Compound; Space group; Case; Functional; Remark; Result; measured
FeC6N6H8O2; C2/m; -; HSE06; doubtful; calculated largest gap near EF 3.252 eV; -
Al6AsP2Sb3; P3m1; -; HSE06; -; "calculated largest gap near EF 0.860 eV; calculated gap between the highest occupied and lowest unoccupied levels 0.860 eV"; -
LiHSe; Cc; S substituting for Se, 1 in 24; HSE06; -; "calculated largest gap near EF 3.858 eV; calculated gap between the highest occupied and lowest unoccupied levels 3.858 eV"; -
La2NbO5; I4/m; F_i^{0} defect, calculated in a cell of 32 atoms; r²SCAN+D3(BJ); doubtful; calculated largest gap near EF 1.166 eV; -
AlAs6Ga3In2; P2; -; HSE06; -; "calculated largest gap near EF 1.120 eV; calculated gap between the highest occupied and lowest unoccupied levels 1.120 eV"; -
AgSTl; Pnma; -; HSE06; -; "calculated largest gap near EF 1.078 eV; calculated gap between the highest occupied and lowest unoccupied levels 1.078 eV"; -
AuLiP2; C2/m; Sb_P defect, 5% Sb substitution; OFR2; -; "calculated largest gap near EF 0.329 eV; calculated gap between the highest occupied and lowest unoccupied levels 0.329 eV"; -
CaCu2GeS4; I-42m; Se substituting for S, 1 in 16; PBEsol; -; "calculated largest gap near EF 1.110 eV; calculated gap between the highest occupied and lowest unoccupied levels 1.110 eV"; -
InO6ScZn3; R3m; V_Zn^{0} defect (site 3 of 3), calculated in a cell of 33 atoms; DD-RSH-CAM; doubtful: a hybrid seldom loses a moment, so this one has probably kept a false state from its start; "calculated largest gap near EF 0.589 eV; calculated gap between the highest occupied and lowest unoccupied levels 0.016 eV; total spin moment ms of the cell 0.000 μB; largest local spin magnetic moment μ_spin 0.821 μB"; -
AuOSSb; P2_1; V_S^{0} defect (3-fold site), calculated in a cell of 32 atoms; HSE06; -; "calculated largest gap near EF 2.124 eV; calculated gap between the highest occupied and lowest unoccupied levels 2.124 eV"; -
MgO16W4Zn3; P2; Zn_W^{0} defect (site 1 of 3), calculated in a cell of 24 atoms; M08-HX; doubtful; calculated largest gap near EF 3.430 eV; -
ScSnF5; C2/c; neutral Sc interstitial, 28-atom cell; HSE06; -; "calculated largest gap near EF 2.297 eV; calculated gap between the highest occupied and lowest unoccupied levels 1.155 eV; total spin moment ms of the cell 1 μB; largest local spin magnetic moment μ_spin 0.165 μB"; -
Cl4FTiTl2; P4/mmm; V_Cl^{0} defect, calculated in a cell of 32 atoms; PBE0; doubtful; calculated largest gap near EF 1.160 eV; -
InScSe3Zn; P2_1/m; V_Zn^{0} defect, calculated in a cell of 24 atoms; LDA; -; "calculated largest gap near EF 0.848 eV; calculated gap between the highest occupied and lowest unoccupied levels 0.000 eV"; -
CdS2Se2Zn3; R3m; V_Zn^{0} defect (next to 4 S), calculated in a cell of 32 atoms; HSE06; doubtful: the run may have ended in a false, metastable or unconverged electronic or spin state; "calculated largest gap near EF 2.383 eV; calculated gap between the highest occupied and lowest unoccupied levels 0.000 eV"; -
magnesium metasilicate post-perovskite; -; Cd_Mg defect, 1 out of 6; revPBE0; -; "calculated largest gap near EF 7.064 eV; calculated gap between the highest occupied and lowest unoccupied levels 7.064 eV"; undoped MgSiO3 (enstatite, Pbca): band gap 8.8 eV (300 K, normal-incidence specular reflectance)
BaLi2MnO8V2; P-3; Vac_Li^{0} defect, calculated in a cell of 42 atoms; PBEsol; doubtful; calculated largest gap near EF 1.226 eV; -
α-nickel molybdate; -; Zn_Ni defect (site 2 of 2), 1 out of 4; HSE06; -; "calculated largest gap near EF 4.009 eV; calculated gap between the highest occupied and lowest unoccupied levels 4.009 eV; total spin moment ms of the cell 6 μB; largest local spin magnetic moment μ_spin 1.721 μB"; undoped NiMoO4 (C2/m): band gap 2.0 eV
Ga2AlP3; Pm; neutral Al vacancy (site 1 of 2), 24-atom cell; r²SCAN+D3(BJ)-ATM; doubtful: the moment doesn't fit the electron count, so bands are partly filled on this k-mesh; "calculated largest gap near EF 1.212 eV; calculated gap between the highest occupied and lowest unoccupied levels 0.000 eV"; -
ordered BeSe0.25Te0.75; P-4m2; -; BEEF-vdW; -; "calculated largest gap near EF 2.104 eV; calculated gap between the highest occupied and lowest unoccupied levels 2.104 eV"; -
As4Ga3In3P2; P3m1; Si_In defect (next to 4 P), 1 out of 9; HSE06; -; "calculated largest gap near EF 0.587 eV; calculated gap between the highest occupied and lowest unoccupied levels 0.000 eV"; -
GaAlPSb; Pm; Ge substituting for Sb (site 2 of 2), 1 in 8; HSE06; -; "calculated largest gap near EF 0.651 eV; calculated gap between the highest occupied and lowest unoccupied levels 0.000 eV"; -
AgTaF6; P42/mcm; Sn substituting for Ta, 1 in 4; r2SCAN; -; "calculated largest gap near EF 3.468 eV; calculated gap between the highest occupied and lowest unoccupied levels 0.000 eV"; -
ordered GaP0.125As0.875; Cm; -; WC; -; "calculated largest gap near EF 0.635 eV; calculated gap between the highest occupied and lowest unoccupied levels 0.635 eV"; -